{"formula": "dried amorphous SiO2, with strained, exposed Si and 1.4 free OH per nm²", "case": "C atom (bonded to H and 2 C; one of 5 alike) of intact adsorbed aniline, coverage 0.69 per nm²", "xc": "r²SCAN ΔSCF on r²SCAN+rVV10 geometries", "remark": "its lab check passed, but had no case like this; one small patch, and a learned potential made the glass; the surface is metastable, as it has a lower form", "core-level C 1s binding energy (from the vacuum level of the adsorbate-free surface, calibrated to one measured line) [eV]": 290.68}
{"formula": "aqueous oxidation of the Si-C bond of Si(OH)3-CH2SiH3 (a cluster model of SiC or SiCO) by HO2⁻", "case": "3 additional explicit water molecules, 1 M etchant, stepwise oxidation", "xc": "ωB97M-V/C-PCM//B3LYP-D4", "remark": "this method missed its lab check; the change with temperature is unreliable; probably too high, as this functional overestimates saddles with a long O-O bond", "log10 of the Eyring rate per bond in s⁻¹ (80 °C, 1 mol/L of etchant)": -4.8}
{"formula": "periodic (110) heterostructure of alternating SrTiO₃ and SrZrO₃ perovskite layers", "case": "period of 1 + 1 cation layers, stress-free P21 structure, a ≤ b in pseudocubic notation", "xc": "r²SCAN+rVV10", "remark": "this method missed its lab check; the cell is polar, so this may be a frozen ferroelectric's response; omits the quantum motion that keeps real SrTiO3 non-polar", "soft-mode frequency along a [cm-1]": 91, "soft-mode frequency along b [cm-1]": 139, "soft-mode frequency along c [cm-1]": 144, "soft-mode share of the ionic permittivity along a": 0.13, "soft-mode share of the ionic permittivity along b": 0.18, "soft-mode share of the ionic permittivity along c": 0.32}
{"formula": "low-density amorphous InGaZnO₄ (5.53 g/cm³)", "case": "11 O atoms (those within 4 Å of the defect) at an O vacancy holding one H (charge +1; as H on metal; the missing O was bonded to 1 In, 1 Ga and 1 Zn; nearest metals Ga at 1.7 Å, Zn at 2.0 Å, In at 2.3 Å, Ga at 2.8 Å and Ga at 3.3 Å)", "xc": "r2SCAN meta-GGA", "remark": "not checked against measurements; a learned potential made the glass; includes a lasting rearrangement of the glass; without the cell's charged background, about 0.2 eV higher per unit of positive charge", "mean initial-state O 1s binding-energy shift (relative to the same atoms without the defect) [eV]": 0.24}